[GGA-PBEsol] ScBaNaSi2O7 in P2_1/m, point defect N_{O} (site 1 of 5), site fraction 1/14: substitution energy E_sub = 5.04 eV
[r²SCAN+D3(BJ)-ATM] MoV8Nb3 in P3m1, point defect Zr_{Nb} (next to 4 Nb and 12 V), site fraction 1/9: substitution energy E_sub = 0.44 eV
[GGA-PBEsol] delafossite AlCuO2 in R-3m, point defect Zn_{Al}, site fraction 1/7: substitution energy E_sub = 4.72 eV
[r2SCAN meta-GGA] HfGe3O8 in C2/m, point defect Si_{Ge} (site 2 of 2), site fraction 1/9: substitution energy E_sub = -2.90 eV